Simulation summary

1. palladium disulfide (C2/c): HSE06 calculated smallest valence-to-conduction band separation at the same k-point 1.40 eV